Crystal  Space group  System  expt.  Functional  Remark  Result
CuGaSnSe<sub>4</sub>  I-4  -  -  HSE06 hybrid DFT  -  magnetic moment 0.00 μB per atom
Gd<sub>2</sub>Ni<sub>2</sub>Al  Immm  element: H  -  r²SCAN+rVV10  -  average binding energy per H atom in the voids 0.68 eV; volumetric swelling on hydrogen uptake 15.3 %; number of H atoms inserted per formula unit 4
Pt5InGe  P4/mmm  -  -  r2SCAN meta-GGA  -  E<sub>f</sub> -0.45 eV/atom
ZnIn<sub>2</sub>SnO<sub>6</sub>  R3  nitrogen substituting for oxygen  -  the study of a defect (r²SCAN, against HSE06's band edges)  -  E<sub>f</sub>(defect) at E<sub>F</sub> = (E<sub>V</sub> + E<sub>C</sub>)/2 for the most favorable chemical potentials 2.94 eV
CsK<sub>2</sub>Sc(PO<sub>4</sub>)<sub>2</sub>  P-3m1  -  -  HSE06 hybrid DFT  -  calculated minimum direct energy gap 6.28 eV; calculated band gap with SOC 6.14 eV
cubic PbTiO<sub>3</sub>  -  -  PbTiO3 (P4mm): formation enthalpy = -2.4765 eV/atom (298 K)  r2SCAN meta-GGA  -  E<sub>f</sub> -2.51 eV/atom
HgZn<sub>2</sub>Te<sub>3</sub>  Cc  interstitial nitrogen  -  the study of a defect in DD-RSH-CAM (with r²SCAN+rVV10's lattice and size correction)  -  DD-RSH-CAM acceptor ionisation energy of the defect, measured from the valence band edge 1.43 eV; distance of the deepest charge transition level from the closer band edge, calculated with DD-RSH-CAM 0.38 eV
KV<sub>8</sub>O<sub>14</sub>  Pmc2<sub>1</sub>  -  -  r2SCAN meta-GGA  -  mass per unit volume 4.66 g/cm3; energy relative to competing phases 160 meV/atom; cohesive energy E<sub>c</sub> 5.87 eV/atom; N(E<sub>F</sub>) 0.12 per eV per atom
ZnSiBi<sub>2</sub>  I-42d  -  -  r2SCAN meta-GGA  -  calculated band gap E<sub>g</sub> 0.00 eV
Sr<sub>3</sub>Nd<sub>4</sub>O<sub>9</sub>  Cc  face: (0 1 0)  -  a search for surface states (r²SCAN)  may differ on a face or cut of like energy; 4f levels left out  calculated energy range of the band gap covered by surface states 1.52 eV; calculated in-gap extent of occupied surface states above the bulk VBM 0.50 eV; calculated intrusion of empty surface bands into the bulk gap 1.02 eV
NdCoAsH  P4/nmm  -  -  r2SCAN meta-GGA  4f moments left out; the magnetic order is undecided  magnetic moment 0.22 μB per atom
In<sub>8</sub>SnSi<sub>7</sub>O<sub>28</sub>  Cm  -  -  r²SCANh  -  magnetic moment 0.00 μB per atom